{"compound": "Sc2Pd6H", "space_group": "P4/mmm", "method": "PBEsol, quasi-harmonic to first order", "mean linear thermal expansion from 300 to 1000 K by PBEsol [10⁻⁶/K]": 14.2, "mean linear thermal expansion at 300 K by PBEsol [10⁻⁶/K]": 13.1, "mean Grüneisen parameter at 300 K by PBEsol": 2.38, "thermal pressure coefficient at 300 K by PBEsol [MPa/K]": 6.56}
{"compound": "Zr5Sb4", "space_group": "P63/mcm, #193", "method": "PBEsol, quasi-harmonic to first order", "mean linear thermal expansion from 300 to 1000 K by PBEsol [10⁻⁶/K]": 10.8, "mean linear thermal expansion at 300 K by PBEsol [10⁻⁶/K]": 10.3, "mean Grüneisen parameter at 300 K by PBEsol": 1.93, "thermal pressure coefficient at 300 K by PBEsol [MPa/K]": 3.61}
{"compound": "Hf5GaSn3", "space_group": "P63/mcm", "method": "PBEsol, quasi-harmonic to first order", "mean linear thermal expansion from 300 to 1000 K by PBEsol [10⁻⁶/K]": 9.3, "mean linear thermal expansion at 300 K by PBEsol [10⁻⁶/K]": 9.0, "mean Grüneisen parameter at 300 K by PBEsol": 1.68, "thermal pressure coefficient at 300 K by PBEsol [MPa/K]": 3.36}